Simulation summary

## hexagonal Ba$_{2}$PtCuSb$_{2}$ (space group P$\bar{6}$m2)
DFT-r2SCAN results
remark: doubtful
density of states within about 0.4 eV of the Fermi energy: 0.345 states/eV per atom

## Ba2P (space group Cmce), Sr substituting for Ba, 1 in 16
SOGGA results
density of states within about 0.4 eV of the Fermi energy: 0.686 states/eV per atom

## hexagonal Zr$_{5}$Pb$_{3}$As (space group P6$_{3}$/mcm)
r²SCAN+SOC results
density of states within about 0.4 eV of the Fermi energy: 0.488 states/eV per atom

## orthorhombic PtNi$_{2}$Cu$_{5}$ (space group Pbam)
MS-PBEl results
density of states within about 0.4 eV of the Fermi energy: 0.765 states/eV per atom

## orthorhombic TaIrGe (space group Pnma)
DFT-PBEsol results
density of states within about 0.4 eV of the Fermi energy: 0.370 states/eV per atom

## orthorhombic Gd$_{2}$YZn$_{6}$Al$_{6}$ (space group Fmmm)
DFT-r2SCAN results
density of states within about 0.4 eV of the Fermi energy: 0.259 states/eV per atom
electron spin polarization in an energy window around E$_{F}$: -8.17 %
largest atomic spin magnetic moment: 7.192 μ_B
mixing energy relative to YZn$_{2}$Al$_{2}$ and GdZn$_{2}$Al$_{2}$ in the I4/mmm structure: -0.022 meV atom⁻¹

## tetragonal SrAcFeO$_{4}$ (space group I4mm)
r²SCAN+rVV10 results
density of states within about 0.4 eV of the Fermi energy: 0.142 states/eV per atom
electron spin polarization in an energy window around E$_{F}$: -56.91 %
largest atomic spin magnetic moment: 3.869 μ_B

## Ti$_{2}$AlN MAX phase, substitutional Rh impurity at the Al site (Rh$_{\mathrm{Al}}$), 25% Rh-doped
optB88-vdW results
density of states within about 0.4 eV of the Fermi energy: 0.533 states/eV per atom

## rhombohedral CuInTe$_{2}$ (space group R3m)
DFT-PBEsol results
density of states within about 0.4 eV of the Fermi energy: 0.159 states/eV per atom

## tetragonal Sc$_{5}$Se$_{4}$ (space group I4/m)
DFT-r2SCAN results
density of states within about 0.4 eV of the Fermi energy: 0.806 states/eV per atom

## hexagonal NpPt$_{3}$ (space group P6$_{3}$/mmc), neutral vacant Np site (Vac$_{\mathrm{Np}}$) (site 1 of 2), calculated in a cell of 32 atoms
DFT-PBEsol results
density of states within about 0.4 eV of the Fermi energy: 1.889 states/eV per atom
electron spin polarization in an energy window around E$_{F}$: 83.37 %
total spin moment m$_{s}$ of the cell: 19.19 μ_B
largest atomic spin magnetic moment: 2.916 μ_B

## Sc4Rh2CoPd (space group R-3m)
DFT-PBEsol results
density of states within about 0.4 eV of the Fermi energy: 0.588 states/eV per atom

## monoclinic Ca$_{3}$Pt$_{7}$Zn$_{2}$ (space group C2/m), substitutional Al impurity at the Zn site (Al$_{\mathrm{Zn}}$), 1 in every 6 substituted
DFT-r2SCAN results
density of states within about 0.4 eV of the Fermi energy: 0.460 states/eV per atom

## monoclinic Ti$_{3}$Bi (space group C2)
rev-vdW-DF2 results
density of states within about 0.4 eV of the Fermi energy: 1.127 states/eV per atom

## orthorhombic Sn$_{4}$C$_{2}$AsSe (space group Amm2)
DFT-PBEsol results
density of states within about 0.4 eV of the Fermi energy: 0.281 states/eV per atom

## rhombohedral Y$_{8}$BTe$_{4}$S$_{3}$ (space group R$\bar{3}$m), neutral vacant Y site (Vac$_{\mathrm{Y}}$) (3-fold site), calculated in a cell of 32 atoms
DFT-r2SCAN results
density of states within about 0.4 eV of the Fermi energy: 0.337 states/eV per atom

## Mg2Sc2Au2AgZn (space group P-4m2), neutral Sc vacancy, 32-atom cell
DFT-PBEsol results
density of states within about 0.4 eV of the Fermi energy: 0.554 states/eV per atom

## orthorhombic NiCu$_{5}$ (space group Amm2)
optB88-vdW results
density of states within about 0.4 eV of the Fermi energy: 0.498 states/eV per atom

## monoclinic PtSTe (space group Pm), substitutional Sb impurity at the Te site (Sb$_{\mathrm{Te}}$) (site 1 of 4), 1 in every 8 substituted
HSE06+D3(BJ) results
density of states within about 0.4 eV of the Fermi energy: 0.157 states/eV per atom

## tetragonal MgLa$_{3}$In$_{12}$ (space group P4/mmm), substitutional Ba impurity at the La site (Ba$_{\mathrm{La}}$) (site 1 of 2), 1 in every 6 substituted
SG4 results
density of states within about 0.4 eV of the Fermi energy: 0.463 states/eV per atom

## tetragonal Hf$_{4}$AlP (space group I422)
DFT (LDA) results
density of states within about 0.4 eV of the Fermi energy: 0.519 states/eV per atom

## orthorhombic Mg$_{5}$ZnGa$_{6}$ (space group Immm), substitutional In impurity at the Mg site (In$_{\mathrm{Mg}}$) (site 1 of 3), 1 in every 15 substituted
DFT-PBEsol results
density of states within about 0.4 eV of the Fermi energy: 0.353 states/eV per atom

## monoclinic FeCoNi$_{2}$B$_{2}$ (space group Cm), substitutional Zn impurity at the Co site (Zn$_{\mathrm{Co}}$), 1 in every 6 substituted
DFT-HSE06 results
density of states within about 0.4 eV of the Fermi energy: 0.238 states/eV per atom
electron spin polarization in an energy window around E$_{F}$: -6.93 %
total spin moment m$_{s}$ of the cell: 28.07 μ_B
largest atomic spin magnetic moment: 3.034 μ_B

## tetragonal LaRuGe$_{3}$ (space group I4mm), substitutional Si impurity at the Ge site (Si$_{\mathrm{Ge}}$) (5-fold site), 1 in every 15 substituted
DFT-r2SCAN results
density of states within about 0.4 eV of the Fermi energy: 0.374 states/eV per atom